Computed values

Within PBEsol, monoclinic CuCrHfSe4 (P2/m, monoclinic) (+2% [001] uniaxial strain) is found to have a unit-cell edge length a of 6.183 Å, a lattice constant b of 3.661 Å, a c lattice constant of 12.15 Å, a D_calc of 7.364 g cm⁻³, an average nearest-neighbor distance ⟨dNN⟩ of 2.537 Å and a minimum first-shell coordination distance d_min of Cu of 2.481 Å.
monoclinic Sr2VP2O9 (Cc, monoclinic) was studied in PBE+U, where its unit-cell edge length a equals 7.446 Å, its lattice constant b equals 16.01 Å, its c lattice constant equals 6.843 Å and its ∠(a, c) of the conventional cell equals 120.9 °.
monoclinic MgMn2Cu13Sn11 (C2, monoclinic) was studied in PBE, where its unit-cell edge length a equals 12.75 Å, its lattice constant b equals 7.374 Å, its c lattice constant equals 10.36 Å and its ∠(a, c) of the conventional cell equals 90.10 °.
monoclinic TiMoGe2Si2 (C2, monoclinic) (under biaxial strain of +2.4% in the (100) plane) was studied in PBEsol, where its unit-cell edge length a equals 4.753 Å, its lattice constant b equals 8.572 Å, its c lattice constant equals 5.044 Å, its D_calc equals 6.422 g cm⁻³, its average nearest-neighbor distance ⟨dNN⟩ equals 2.571 Å and its minimum first-shell coordination distance d_min of Ti equals 2.595 Å.
orthorhombic ordered GaP0.5As0.5 (Pmn2_1, orthorhombic) was studied in PBEsol, where its unit-cell edge length a equals 3.925 Å, its lattice constant b equals 7.853 Å, its c lattice constant equals 5.534 Å, its D_calc equals 4.777 g cm⁻³, its average nearest-neighbor distance ⟨dNN⟩ equals 2.375 Å and its minimum first-shell coordination distance d_min of Ga equals 2.354 Å.
Within PBE, trigonal Ba2SrZr2SnO9 (P3m1, trigonal) (under 4 GPa) is found to have a unit-cell edge length a of 5.886 Å, a c lattice constant of 7.199 Å, a D_calc of 6.207 g cm⁻³, an average nearest-neighbor distance ⟨dNN⟩ of 2.244 Å, a minimum first-shell coordination distance d_min of O of 2.067 Å and a maximum distance from O to its first-shell neighbors of 2.091 Å.
Within PBE, orthorhombic Ni3GeSi2 (Pmm2, orthorhombic) (under biaxial strain of +2% in the (001) plane) is found to have a unit-cell edge length a of 3.237 Å, a lattice constant b of 3.323 Å, a c lattice constant of 14.13 Å, a D_calc of 6.661 g cm⁻³, an average nearest-neighbor distance ⟨dNN⟩ of 2.326 Å and a minimum first-shell coordination distance d_min of Ni of 2.292 Å.
Within PBEsol, rhombohedral HfTi6C2N5 (R3m, rhombohedral) is found to have a unit-cell edge length a of 3.027 Å, a c lattice constant of 51.81 Å, a D_calc of 6.783 g cm⁻³, an average nearest-neighbor distance ⟨dNN⟩ of 2.124 Å, a minimum first-shell coordination distance d_min of Hf of 2.191 Å and a maximum distance from Hf to its first-shell neighbors of 2.202 Å.
Within PBEsol, rhombohedral ordered Ba0.5Sr0.5HfO3 (R3m, rhombohedral) is found to have a unit-cell edge length a of 5.843 Å, a c lattice constant of 14.32 Å, a D_calc of 7.973 g cm⁻³ and an average nearest-neighbor distance ⟨dNN⟩ of 2.219 Å.
monoclinic TaVMoO8 (Cm, monoclinic) (under biaxial strain of -1.5% in the (100) plane) was studied in r2SCAN, where its unit-cell edge length a equals 20.14 Å, its lattice constant b equals 3.686 Å, its c lattice constant equals 3.884 Å, its D_calc equals 5.251 g cm⁻³, its average nearest-neighbor distance ⟨dNN⟩ equals 1.787 Å and its minimum first-shell coordination distance d_min of Mo equals 1.716 Å.
Within PBE, monoclinic ordered In0.5Ga0.5N (Cm, monoclinic) (+0.5% [010] uniaxial strain) is found to have a unit-cell edge length a of 12.57 Å, a lattice constant b of 3.403 Å, a c lattice constant of 8.038 Å, a D_calc of 6.375 g cm⁻³, an average nearest-neighbor distance ⟨dNN⟩ of 2.020 Å and a minimum first-shell coordination distance d_min of Ga of 1.960 Å.
GeSnO2 (P4mm) was studied in rev-vdW-DF2, where its unit-cell edge length a equals 3.724 Å, its c lattice constant equals 4.618 Å, its D_calc equals 5.791 g cm⁻³ and its average nearest-neighbor distance ⟨dNN⟩ equals 2.136 Å.
Within PBE+D3(BJ), WMoSe3Te (P3m1) (-1.6% uniaxial strain along [0001]) is found to have a unit-cell edge length a of 3.335 Å, a c lattice constant of 12.80 Å, a D_calc of 8.675 g cm⁻³, an average nearest-neighbor distance ⟨dNN⟩ of 2.564 Å, a minimum first-shell coordination distance d_min of Mo of 2.526 Å and a maximum distance from Mo to its first-shell neighbors of 2.700 Å.
Within PBE, orthorhombic ordered Sn0.3Ge0.3Si0.4 (Imm2, orthorhombic) (under biaxial strain of -1.5% in the (001) plane) is found to have a unit-cell edge length a of 4.080 Å, a lattice constant b of 4.109 Å, a c lattice constant of 30.14 Å, a D_calc of 4.511 g cm⁻³, an average nearest-neighbor distance ⟨dNN⟩ of 2.495 Å and a minimum first-shell coordination distance d_min of Ge of 2.449 Å.
Within PBE, tetragonal TiCo2Al (P4/mmm, tetragonal) (under biaxial strain of -1% in the (001) plane) is found to have a unit-cell edge length a of 2.916 Å, a c lattice constant of 5.817 Å, a D_calc of 6.469 g cm⁻³, an average nearest-neighbor distance ⟨dNN⟩ of 2.522 Å, a minimum first-shell coordination distance d_min of Al of 2.526 Å and a maximum distance from Al to its first-shell neighbors of 2.526 Å.
Within PBE, ScHF (F-43m) is found to have a unit-cell edge length a of 5.094 Å, a D_calc of 3.263 g cm⁻³ and an average nearest-neighbor distance ⟨dNN⟩ of 2.206 Å.
rhombohedral BiRuO3 (R3c, rhombohedral) (+1.5% [0001] uniaxial strain) was studied in PBE, where its unit-cell edge length a equals 5.777 Å, its c lattice constant equals 12.93 Å, its D_calc equals 9.545 g cm⁻³, its average nearest-neighbor distance ⟨dNN⟩ equals 2.132 Å, its minimum first-shell coordination distance d_min of O equals 2.069 Å and its maximum distance from O to its first-shell neighbors equals 2.078 Å.
monoclinic Sn3Ge4Te7 (C2/m, monoclinic) (under biaxial strain of +1.5% in the (010) plane) was studied in r2SCAN, where its unit-cell edge length a equals 19.21 Å, its lattice constant b equals 4.305 Å, its c lattice constant equals 10.83 Å, its D_calc equals 6.160 g cm⁻³, its average nearest-neighbor distance ⟨dNN⟩ equals 3.012 Å and its minimum first-shell coordination distance d_min of Ge equals 2.935 Å.
AgCu11Al4 (P-4m2) (at 3 GPa) was studied in PBE, where its unit-cell edge length a equals 3.663 Å, its c lattice constant equals 15.16 Å, its D_calc equals 7.467 g cm⁻³, its average nearest-neighbor distance ⟨dNN⟩ equals 2.590 Å, its minimum first-shell coordination distance d_min of Ag equals 2.590 Å and its maximum distance from Ag to its first-shell neighbors equals 2.732 Å.
orthorhombic ordered Pt2Ge0.25Si0.75 (Imm2, orthorhombic) (under 4 GPa) was studied in PBEsol, where its unit-cell edge length a equals 4.036 Å, its lattice constant b equals 12.29 Å, its c lattice constant equals 7.090 Å, its D_calc equals 16.22 g cm⁻³, its average nearest-neighbor distance ⟨dNN⟩ equals 2.422 Å and its d_avg (Pt site to first-shell neighbours) equals 2.800 Å.
Within PBEsol, orthorhombic Sr2LaNbO6 (Pmm2, orthorhombic) is found to have a unit-cell edge length a of 3.993 Å, a lattice constant b of 7.832 Å, a c lattice constant of 5.472 Å, a D_calc of 4.882 g cm⁻³, an average nearest-neighbor distance ⟨dNN⟩ of 2.089 Å and a minimum first-shell coordination distance d_min of O of 1.835 Å.
orthorhombic ordered W0.25Mo0.75Te2 (Pmm2, orthorhombic) (under biaxial strain of +0.8% in the (010) plane) was studied in rev-vdW-DF2, where its unit-cell edge length a equals 3.563 Å, its lattice constant b equals 14.02 Å, its c lattice constant equals 6.173 Å, its D_calc equals 8.040 g cm⁻³, its average nearest-neighbor distance ⟨dNN⟩ equals 2.737 Å and its minimum first-shell coordination distance d_min of Mo equals 2.737 Å.
Within PBE, Ag5HgSbO6 (P-31c) (-2.4% biaxial strain in the (11-20) plane) is found to have a unit-cell edge length a of 5.965 Å, a c lattice constant of 12.18 Å, a D_calc of 8.249 g cm⁻³, an average nearest-neighbor distance ⟨dNN⟩ of 2.113 Å, a minimum first-shell coordination distance d_min of Sb of 2.025 Å and a maximum distance from Sb to its first-shell neighbors of 2.043 Å.
tetragonal TiV4Si3 (I4/mcm, tetragonal) (under biaxial strain of +1.5% in the (001) plane) was studied in PBE, where its unit-cell edge length a equals 9.683 Å, its c lattice constant equals 4.677 Å, its D_calc equals 5.088 g cm⁻³, its average nearest-neighbor distance ⟨dNN⟩ equals 2.481 Å, its minimum first-shell coordination distance d_min of Ti equals 2.339 Å and its maximum distance from Ti to its first-shell neighbors equals 2.614 Å.
nickeline (NiAs) (P63/mmc) (at 5 GPa) was studied in PBEsol, where its unit-cell edge length a equals 3.564 Å, its c lattice constant equals 4.898 Å, its D_calc equals 8.233 g cm⁻³, its average nearest-neighbor distance ⟨dNN⟩ equals 2.395 Å, its minimum first-shell coordination distance d_min of Ni equals 2.395 Å and its maximum distance from Ni to its first-shell neighbors equals 2.449 Å. Experimentally, NiAs (NiAs type, P63/mmc) at ambient pressure has a = 3.6, c = 5 Å. Experimentally, NiAs (P63/mmc) at ambient pressure has a density of 7.78 g/cm³.
Within PBEsol, tetragonal Cu2SiO4 (I4_1/amd, tetragonal) (-0.75% [001] uniaxial strain) is found to have a unit-cell edge length a of 5.402 Å, a c lattice constant of 10.07 Å, a D_calc of 4.952 g cm⁻³, an average nearest-neighbor distance ⟨dNN⟩ of 1.728 Å, a minimum first-shell coordination distance d_min of O of 1.648 Å and a maximum distance from O to its first-shell neighbors of 1.648 Å.
Within PBE+U, rhombohedral Tl2MnI6O18 (R-3, rhombohedral) is found to have a unit-cell edge length a of 11.60 Å and a c lattice constant of 11.66 Å.
Within rVV10, hexagonal TiMoTe4 (P-6m2, hexagonal) (under biaxial strain of +1.2% in the (0001) plane) is found to have a unit-cell edge length a of 3.743 Å, a c lattice constant of 13.85 Å, a D_calc of 6.465 g cm⁻³, an average nearest-neighbor distance ⟨dNN⟩ of 2.805 Å, a minimum first-shell coordination distance d_min of Te of 2.798 Å and a maximum distance from Te to its first-shell neighbors of 2.812 Å.
rhombohedral PdNi (R-3m, rhombohedral) (under biaxial strain of +1% in the (0001) plane) was studied in PBEsol, where its unit-cell edge length a equals 2.683 Å, its c lattice constant equals 12.43 Å, its D_calc equals 10.62 g cm⁻³, its average nearest-neighbor distance ⟨dNN⟩ equals 2.586 Å, its minimum first-shell coordination distance d_min of Pd equals 2.586 Å and its maximum distance from Pd to its first-shell neighbors equals 2.683 Å.
defect chalcopyrite mercury gallium sulfide (-1% [001] uniaxial strain) was studied in PBEsol, where its unit-cell edge length a equals 5.533 Å, its c lattice constant equals 10.13 Å, its D_calc equals 5.015 g cm⁻³, its average nearest-neighbor distance ⟨dNN⟩ equals 2.321 Å, its minimum first-shell coordination distance d_min of Ga equals 2.285 Å and its maximum distance from Ga to its first-shell neighbors equals 2.286 Å. In experiments on unstrained HgGa2S4 (defect chalcopyrite, I-4), a = 5.507, c = 10.23 Å (298 K) and the density is 5 g/cm³.
cubic Ca2NiMoO6 (Fm-3m, cubic) was studied in PBE+U, where its unit-cell edge length a equals 7.823 Å.
triclinic BaPb2As2O8 (P1, triclinic) (under biaxial strain of +1% in the (010) plane) was studied in PBEsol, where its unit-cell edge length a equals 5.661 Å, its lattice constant b equals 5.746 Å, its c lattice constant equals 7.692 Å, its D_calc equals 6.888 g cm⁻³, its average nearest-neighbor distance ⟨dNN⟩ equals 1.887 Å and its minimum first-shell coordination distance d_min of Pb equals 2.311 Å.